First-principles data

Crystal & Space group & Case & Method & Formation energy [eV] \\
\hline
InGa3Se4 & Pmm2 & neutral Ga-on-In antisite, 32-atom cell, from the pure elements & rVV10 & -0.23 \\
Mg2AgO6I & R3 & neutral Mg interstitial, 40-atom cell, from the pure elements & DFT-r2SCAN & -2.80 \\